Computed values

1. wurtzite magnesium telluride: DFT-HSE06 theoretical band gap 3.28 eV; vs observed: band gap = 3.49 eV (β, wurtzite, direct)
2. IrBiSe (P2_13), ε = +1.6% along [111], all other strain components zero: DFT-r2SCAN theoretical band gap 0.69 eV